DFT results

Crystal, Space group, Case, Functional, Remark, Result
CaSi, "Cmcm, #63", -, r2SCAN + defect scattering theory, not checked against measurements; this defect holds the excess only above a site fraction of about 2e-04 at 400 °C, "dilute-limit defect resistivity per 1 at.% Si excess, compensated by off-center Si substituting for Ca 56.9 μΩ cm"
gaseous ZrMe⁻, -, "triplet, anion of: methylzirconium", r2SCAN-D4//ωB97X-D3(BJ), "the singlet is spin-contaminated, so the true gap is probably about twice this", E(singlet) − E(triplet) 0.22 eV
gas-phase reaction Hf(iPr)(OMe)3 → HfH(OMe)3 + propene, -, -, ωB97M-V//PBE0-D3(BJ), not checked against measurements, Δ‡H at 298 K (one step) 146.0 kJ mol⁻¹; single-step Gibbs free energy barrier at 298 K and 1 bar 151 kJ mol⁻¹; single-step Gibbs free energy barrier at 500 K and 1 bar 153 kJ mol⁻¹; single-step Gibbs free energy barrier at 700 K and 1 bar 155 kJ mol⁻¹
wurtzite-structure GaN with 33.3% of its cation sites occupied by Y, -, "zero stress, one Ga32Y16N48 SQS supercell, coherent switching path through the planar layered-hexagonal structure", r2SCAN+rVV10, not checked against measurements, "activation barrier for ferroelectric switching 250.4 meV per formula unit; energy of the switched state referenced to the as-built state, dopants staying on the same sites 0.1 meV per formula unit"
monoclinic HfO2, P21/c, "In on Hf's site next to a vacancy of O, on the O site with 3 Hf neighbours at a mean 2.08 Å, net spin 0 μB at charge -1 and 1 μB at charge -2", DFT (r2SCAN), one charge would lose its carrier to a band; such energies were too low in their lab check, vertical photoionization energy for electron emission from charge state -2 0.78 eV
"SiMe3Cl adsorbed on Si(110), with one H on each top Si atom", -, "adsorbed without dissociation, 0.80/nm²", r2SCAN+rVV10, not checked against measurements, Ead (negative values indicate attraction to the surface) -0.30 eV
Al adatom on Al/Cu-terminated D513 Cu2Al3(10-10), -, "most stable termination, unreconstructed", RPBE, not checked against measurements; this ideal face wouldn't be stable in equilibrium, effective formation energy with chemical potentials set by the stoichiometric bulk crystal at 300 °C -0.03 eV
Pt3La7, "P63mc, #186", cell and coordinates from the r²SCAN meta-GGA, r2SCAN with spin–orbit coupling + Boltzmann transport with a constant relaxation time, the same calculation in r2SCAN missed its lab check on Hall coefficients for a constant mean free path; the mean Hall coefficient's sign depends on the scattering that is assumed, low-field ordinary Hall constant at 295 K for a field applied along the a direction (positive if hole-like) 12.2 ×10⁻¹⁰ m³/C; ordinary Hall resistivity per unit field ρH/B at 295 K for weak B along c (negative for electron-like conduction) 2.03 ×10⁻¹⁰ m³/C; directional mean of the ordinary Hall coefficient for ωcτ ≪ 1 at 295 K (RH < 0 for electrons) 8.79 ×10⁻¹⁰ m³/C
pair of neutral Ar and Tc atoms in vacuum, -, putative electronic ground state, scalar-relativistic r2SCAN, -, highest occupied orbital eigenvalue εH at 1.2 Å -4.81 eV; highest occupied orbital eigenvalue εH at 1.3 Å -4.82 eV; highest occupied orbital eigenvalue εH at 1.4 Å -4.42 eV; highest occupied orbital eigenvalue εH at 1.5 Å -3.99 eV; highest occupied orbital eigenvalue εH at 1.6 Å -3.68 eV; highest occupied orbital eigenvalue εH at 1.8 Å -3.26 eV
adsorbed PH3 on Co/Si-terminated CoSi2(110), -, -, rev-vdW-DF2, -, "nearest-neighbour P_ads–Co_surf distance 2.19 Å; r_max(P–H), adsorbate-internal bonds 1.43 Å"
Ru on W's site beside a vacancy of Se in free-standing monolayer 2H-WSe2, -, -, hybrid DFT (HSE06), a hybrid suits the metal reservoir poorly; not checked against measurements, "formation energy when neutral (from hcp Ru, bcc W and solid Se) 3.47 eV"
B-Ta2O5, C2/c, Na on Ta's site, DFT (r2SCAN), this charge state isn't settled, "d_min(Na–O), q = +4 2.20 Å; sodium displacement from the lattice site in the +4 charge state 0.95 Å; d_min(Na–O), q = 0 2.15 Å; sodium displacement from the lattice site in the 0 charge state 0.18 Å; d_min(Na–O), q = -1 2.16 Å; sodium displacement from the lattice site in the -1 charge state 0.26 Å"
Ni(dmap)2 adsorbed on Al/Ni-terminated NiAl(110), -, dmap: 1-dimethylamino-2-propoxide, rev-vdW-DF2, this method missed its lab check, "adsorption energy, with more negative values meaning stronger binding -2.03 eV; reaction energy of formation from solid nickel and the gases CH4, H2O, NH3 and H2 7.79 eV"
a-Ga-Zn-O (cation ratio Ga:Zn = 2:1), -, "O atom (of a hydroxyl; neighbours Zn at 1.94 Å (which has 4 O), Zn at 2.03 Å (3 O), Zn at 2.10 Å (4 O); H at 0.984 Å; 0.98 Å from the defect) at interstitial H (charge -1; as a hydroxyl; nearest metals Zn at 2.6 Å, Zn at 2.6 Å, Zn at 2.6 Å, Zn at 2.7 Å and Zn at 2.7 Å)", LAK ΔSCF on r2SCAN geometries, "a learned potential made the glass; metals trap two of the electrons, and in HSE06 such forms are almost never as stable as charge +1; includes a lasting rearrangement of the glass; without the cell's charged background, about 0.2 eV higher per unit of positive charge", ΔBE(O 1s) relative to the O mean in the defect-free film 0.61 eV
amorphous In-Zn oxide (In:Zn = 1:1), -, "In atom (neighbours O at 2.10, 2.15, 2.15, 2.16, 2.28 and 2.31 Å; nearest metal Zn at 2.99 Å; 3.07 Å from the defect) at interstitial H (charge 0; as H on metal; nearest metals Zn at 1.7 Å, Zn at 1.8 Å, In at 3.0 Å, In at 3.1 Å and Zn at 3.2 Å)", LAK on r2SCAN geometries, a learned potential made the glass; the structure isn't a minimum in HSE06; the isotropic part lacks core polarization; this form is never the stable one in HSE06, A_iso(¹¹⁵In) -51.0 MHz; weakest principal hyperfine coupling to the indium-115 nucleus -49.5 MHz; ¹¹⁵In hyperfine interaction along the principal axis of second-strongest coupling -51.2 MHz; largest-magnitude principal value of the ¹¹⁵In hyperfine tensor -52.3 MHz
bare amorphous InGaZnO4, -, "C atom (bonded to 3 H and C; one of 2 alike) of intact adsorbed ZnEt2, coverage 0.86 per nm²", r2SCAN+rVV10, "one small patch, and a learned potential made the glass; at best metastable, as a reacted form is lower", C–H bond length 1.10 Å; carbon–carbon bond length 1.53 Å; z coordinate relative to the highest non-hydrogen atom of the slab without adsorbate 0.0 Å
a-In-Zn-O (cation ratio In:Zn = 1:2), -, "H atom (of a hydroxyl; nearest O at 0.992 and 1.70 Å; its O has In at 2.11 Å (which has 4 O), In at 2.18 Å (6 O)) at an O vacancy holding two H (charge +2; as one H on metal and a hydroxyl; the missing O was bonded to 2 In and 2 Zn; nearest metals Zn at 1.9 Å, In at 2.0 Å, In at 2.3 Å, Zn at 3.0 Å and Zn at 3.5 Å)", LAK on r2SCAN geometries, "such values missed their lab check, which had only other elements; a learned potential made the glass", ²H quadrupole coupling constant C_Q 0.210 MHz; EFG tensor asymmetry 0.07
gas-phase dissociative electron attachment e⁻ + AlH(iPr) → Al(iPr) + H⁻, -, -, r2SCAN-D4//ωB97X-D3(BJ), not checked against measurements, reaction threshold energy from thermochemistry at 0 K 1.57 eV
AlYGe, "Cmcm, #63", "after r2SCAN structural relaxation, unit cell with a < c < b", LAK, -, "ρλ along the a axis at constant λ 14.7 ×10⁻¹⁶ Ω m²; b-axis ρ₀λ figure of merit in the constant-mean-free-path approximation 30.6 ×10⁻¹⁶ Ω m²; product of bulk resistivity and electron mean free path for current along c, with constant mean free path 22.8 ×10⁻¹⁶ Ω m²; ρλ product (constant mean free path, from the direction-averaged conductivity) 20.8 ×10⁻¹⁶ Ω m²"
the reaction CH3NH* → CH3* + NH* on Al/Co-terminated CoAl(110), -, -, r2SCAN+rVV10//rev-vdW-DF2, not checked against measurements; the slab's lower magnetic state isn't used, "energy change of the surface reaction, each species adsorbed on its own -0.80 eV"
otherwise H-covered diamond(001)-2×1, -, "reaction CH3* → CH3(g) (desorption of a radical) at a surface C atom, with an H-terminated C neighbour, 1.01 nm² supercell", rev-vdW-DF2//r2SCAN+rVV10, not checked against measurements, desorption energy 4.03 eV
insertion reaction Al(CH3)2Cl + SiCl2 → Al(SiCl3)(CH3)2 in the gas phase, -, -, ωB97X-D3(BJ), -, r(Al–Cl) of the reacting bond in the first reactant 2.11 Å; MBO of the reacting Al–Cl bond in reactant 1 1.14; Hirshfeld partial charge on the Al atom of the first reactant 0.58 e
Ru in place of one Si atom 0.6 Å below the Si-terminated hexagonal MoSi2(10-11) surface, -, -, rev-vdW-DF2, -, height h of Ru above the top atoms of the bare surface -0.38 Å; Δr(Ru) relative to the lattice site 0.22 Å; shortest Ru–Si distance 2.44 Å; shortest Ru–Mo distance 2.69 Å; atoms-in-molecules (AIM) charge of ruthenium -0.43 e; largest atomic displacement in the host lattice 0.17 Å
"heavily tellurium-doped 3C-SiC (F-43m, doping concentration 3.0×10²¹ cm⁻³, 6.25% Si-site substitution)", -, "non-SOC calculation, ordered array of neutral impurities, host at its undoped r2SCAN lattice constants", HSE06 on r2SCAN geometries, this method missed its lab check, "m*e,opt 0.457 m₀; unscreened plasma energy ħω_p 4.27 eV"